Calculated properties

| compound | symmetry | case | theory | remark | volume [Å³ per atom] |
|---|---|---|---|---|---|
| monoclinic cesium potassium sodium hydride (CsK$_{2}$Na$_{2}$H$_{5}$) | C2/m | - | PBEsol | - | 21.1 |
| Ag4 Ge1 S6 Ti1 | P1, triclinic | - | r2SCAN | - | 22.4 |
| tetragonal MgTeO$_{4}$ | I$\bar{4}$ | - | revTPSS | - | 22.4 |
| monoclinic CdPSeTe$_{2}$ | C2/m | - | r2SCAN+D3(BJ) | - | 29.0 |
| orthorhombic Pt-Pd compound PtPd$_{2}$ | Cmcm | -3% uniaxial strain along [001] | EAM (force field) | - | 14.6 |
| tetragonal Al$_{6}$PAs$_{5}$ | P$\bar{4}$m2 | - | PBEsol | - | 22.4 |
| tetragonal V-Fe-Pt compound VFePt$_{2}$ | P4/mmm | - | r2SCAN | doubtful | 14.1 |
| rhombohedral Ca-La compound Ca$_{3}$La$_{2}$ | R$\bar{3}$m | at 2 GPa | PBEsol | - | 35.0 |
| KSnAlF6 | P1 | - | PBEsol | - | 14.7 |
| cubic V-Ru-Mg compound VRu$_{2}$Mg | Fm$\bar{3}$m | at 10 GPa | SCAN+rVV10 | - | 13.0 |
| monoclinic Cd$_{3}$In$_{3}$P$_{3}$Se$_{2}$S | Cm | at 1 GPa | r2SCAN | - | 26.2 |
| orthorhombic Mn$_{2}$SiSe$_{4}$ | Cmmm | - | HSE06 | - | 21.9 |